Ga3AlAsSb3 (space group Pmm2, No. 25), +1.2% biaxial strain in the (100) plane
functional: SevenNet-0 (machine-learned potential)
remark: without LO-TO splitting
highest phonon wavenumber at q = 0 (without LO–TO splitting): 291 1/cm

BaZn3O4 (space group Cmmm, No. 65)
functional: N12
remark: doubtful
directional harmonic mean hole mass ⟨1/m_h*⟩⁻¹: 0.877 m₀

Al5PBi2Sb2 (space group R3m), +0.8% biaxial strain in the (0001) plane
functional: PBEsol
wavenumber of the lowest-lying optical phonon at the Brillouin zone centre (negative if imaginary): 27.85 1/cm

MgGeN2 (space group I-42d), -3.6% biaxial strain in the (110) plane
functional: HSE06+BSE
n at 589 nm including e–h interaction: 2.307

CoNiAl2 (space group P4/mmm, No. 123), on the lattice of CoNiZn2
functional: r2SCAN+SOC
total magnetic moment per atom: 0.2 μ_B/atom

GaAg3 (space group Pm-3m)
functional: r²SCAN
formation energy: 0.0 eV atom⁻¹

SnSi7 (space group Cm, No. 8), +0.8% biaxial strain in the (001) plane
functional: HSE06
volume per atom: 22 Å3/atom

Zn2Y2Cu2As3P (space group Cm, No. 8), +2% biaxial strain in the (001) plane
functional: r2SCANh+SOC
calculated electronic band gap: 0.5 eV

SrMgAl4 (space group P6/mmm, No. 191), on the lattice of SrMgGa4
functional: PBEsol
ab-plane electron-phonon resistivity at 300 K: 12.14 micro-ohm cm
ρ_ph(300 K) along c: 28.03 micro-ohm cm
electron-phonon coupling constant λ: 0.547
electron mean free path at 300 K: 7.928 nm

PtAgCu6 (space group P4/mmm, No. 123)
functional: MACE-MPA-0 (machine-learned potential)
polycrystalline shear modulus in the Voigt-Reuss-Hill approximation: 50.14 GPa
Young's modulus (Voigt–Reuss–Hill average): 133.8 GPa
C11: 169.8 GPa
C12: 111.9 GPa
C13: 118.8 GPa
C33: 171.1 GPa

LiAuH2 (space group R-3m, No. 166), -1.5% uniaxial strain along [0001]
functional: r²SCAN
average transverse strain: 0.363 %

rock-salt YS
functional: PBEsol
bulk modulus B_0: 105 GPa
lab value: bulk modulus = 96.95 GPa